Computed values

r2SCAN gives Mn4N3 in No. 139 a ΔHf of -0.56 eV atom⁻¹.

r²SCAN+rVV10 predicts that SeSi in No. 36 has a ΔHf of -0.33 eV atom⁻¹.

r²SCAN+U gives CoMnO6Pb2 in No. 146 a ΔHf of -1.35 eV atom⁻¹.

r2SCAN predicts that ordered Hf0.2Ti0.8N in No. 87 has a ΔHf of -1.93 eV atom⁻¹.

r2SCAN gives perovskite GaHoO3 a ΔHf of -3.02 eV atom⁻¹.

r²SCAN+rVV10 predicts that BiPoSb in No. 156 has a ΔHf of 0.01 eV atom⁻¹.

HSE06 predicts that AlGeO3 in No. 193 has a ΔHf of -2.35 eV atom⁻¹.

r2SCAN gives Ag2CaSe4Si in No. 23 a ΔHf of -0.80 eV atom⁻¹.

r2SCAN predicts that CuMgZn in No. 74 has a ΔHf of -0.21 eV atom⁻¹.

HSE06 predicts that CeHf7O16 in P-1 has a ΔHf of -3.59 eV atom⁻¹.

r2SCAN gives Li2Ba4SrGa2P4H2S2 in Pc a ΔHf of -1.22 eV atom⁻¹.

r²SCAN+rVV10 gives Bi2F4S in No. 160 a ΔHf of -2.09 eV atom⁻¹.

r2SCAN predicts that CrO6V2Zr in No. 73 has a ΔHf of -2.75 eV atom⁻¹.

optB86b-vdW gives AuI in No. 129 a ΔHf of 0.14 eV atom⁻¹. In the lab, AuI (P42/ncm) shows a formation enthalpy of 0 eV/atom (298 K).

r2SCAN gives Ge3Na2Pt in No. 194 a ΔHf of -0.33 eV atom⁻¹.

r²SCAN+U gives Cs4Cu6O5 in No. 176 a ΔHf of -1.00 eV atom⁻¹.

r2SCAN gives PmPt2B2C in P4/mmm a ΔHf of -0.67 eV atom⁻¹.

r2SCAN predicts that Li2Se4SrTi in No. 121 has a ΔHf of -1.57 eV atom⁻¹.

r2SCAN gives BeGe2Tb2 in No. 127 a ΔHf of -0.64 eV atom⁻¹.

r²SCAN+rVV10 predicts that CaIn2Se3 in No. 164 has a ΔHf of -1.09 eV atom⁻¹.

r2SCAN gives PdTe in No. 160 a ΔHf of -0.34 eV atom⁻¹. When PdTe (P63/mmc) is measured, the formation enthalpy is -39 kJ/mol (298 K).

r2SCAN predicts that La7Pt3 in No. 186 has a ΔHf of -0.84 eV atom⁻¹.

r2SCAN predicts that filled skutterudite Fe4P12Y has a ΔHf of -0.54 eV atom⁻¹.

r2SCAN gives AsB2CsO6 in No. 33 a ΔHf of -2.09 eV atom⁻¹.